Formula; Symmetry; System; Theory; Ionisation energy [eV]
Ca2ZnGe2O7; P-421m; (110) surface, ending in GeO over 2 O, from the bulk band edges; HSE06; 7.30
monoclinic Cu2B2SeS3(30-1) surface; C2, No. 5; S termination above Cu, from the bulk band edges; HSE06; 5.83
LiSbF6; R-3; (0001) surface, ending in half a plane of Li over 3 F, from the bulk band edges; HSE06; 11.09
Sr3PdIrO6; C2/c; (010) surface, ending in Sr2O2 over Sr, from the bulk band edges; r2SCAN; 2.60
tetragonal CsSbClF3(112) surface; I-42m, No. 121; SbF2 termination above 2 F, from the bulk band edges; r2SCAN; 6.28
orthorhombic GaTi2V2Se8(001) surface; Imm2, No. 44; 2 Se termination above 2 Se and 2 V, from the bulk band edges; HSE06; 6.19
tetragonal Ag2GaAlTe4(101) surface; I-4, No. 82; Te termination above Al, from the bulk band edges; r2SCAN+rVV10; 5.31
orthorhombic MgCd3Te4(010) surface; Amm2, No. 38; Cd2Te2 termination above MgCdTe2, from the bulk band edges; r2SCAN+rVV10; 5.70